RbKSn$_{2}$O$_{3}$ in R$\bar{3}$m by MACE-MPA-0 (machine-learned potential) (remark: doubtful: the cell and its end members may not have kept one structure) => excess enthalpy over a mechanical mixture of R$\bar{3}$m K$_{2}$Sn$_{2}$O$_{3}$ and R$\bar{3}$m Rb$_{2}$Sn$_{2}$O$_{3}$ 4.372 meV atom⁻¹